Compound, Symmetry, System, Theory, Remark, Result
β-Si3N4, -, "V_{N}-H_{i} pair, at the N site with 3 Si neighbors (average distance 1.74 Å), spin moment 0 μB in the -2 charge state and 1 μB in the -3 charge state", DD-r²SCAN, such values missed their lab check, "relaxation energy (charge -2, from the geometry of charge -3) 1.18 eV; Huang Rhys factor (charge -2, from the geometry of charge -3) 21; effective phonon energy (charge -2, along the -2/-3 configuration coordinate) 50 meV; relaxation energy (charge -3, from the geometry of charge -2) 1.04 eV; Huang Rhys factor (charge -3, from the geometry of charge -2) 19; effective phonon energy (charge -3, along the -2/-3 configuration coordinate) 48 meV"
ordered Hf0.5Zr0.5O2, #7, "N_{O}, O site, 1 Hf + 2 Zr neighbours at a mean 2.11 Å, net moment 0 μB at charge +3 and 1 μB at charge +2, metastable form at charge +2", r²SCAN, it has rearranged away from the named sites; such values missed their lab check, "relaxation energy (charge +2, from the geometry of charge +3) 3.41 eV"
monoclinic HfO2, #14, "In_{Hf}-Nb_{Hf} pair, total magnetic moment 1 μB for q = +1 and 0 μB for q = 0", HISS, from an extrapolated curve; such values missed their lab check, "relaxation energy (charge +1, from the geometry of charge 0) 1.36 eV; Huang Rhys factor (charge +1, from the geometry of charge 0) 42"